compound; case; method; remark; computed second-lowest gap impurity band, mean position relative to the valence band maximum [eV]; computed minimum energy of the second-lowest defect band within the gap, measured from the valence-band edge [eV]; computed top of the next-to-lowest impurity band within the gap, referenced to the VBM [eV]; occupation of the second in-gap impurity band counted up from the lowest [%]; percentage of the second-lowest gap impurity band residing on the Sb atom [%]; weight on atoms neighboring Sb of the second-lowest impurity band in the band gap [%]
GaN (P63mc) with Sb on 6.25% of the N sites (2.7×10²¹ cm⁻³); periodic array of neutral dopants, at the undoped r2SCAN lattice, no spin-orbit coupling; HSE06 on r2SCAN geometries; "not checked against measurements; the valence band edge is ill-defined"; 0.94; 0.74; 2.31; 100; 42; 20